Simulation summary

SnMgP2 (I-42d, no. 122), temperature: 900, bands: hse06, doping: 20
functional: r²SCAN's bands fitted to HSE06's (with spin-orbit coupling)
bandgap of the input band structure (HSE06 with spin-orbit coupling, negative if the bands overlap): 2.09 eV

zinc orthosilicate-III (Pnma, no. 62), temperature: 900, bands: hse06, doping: 19
functional: r²SCAN's bands fitted to HSE06's (with spin-orbit coupling)
bandgap of the input band structure (HSE06 with spin-orbit coupling, negative if the bands overlap): 4.66 eV